Computed values

[PBEsol] NbP (I41md, no. 109): lowest zone-center optical phonon frequency (negative if imaginary) = 180.2 1/cm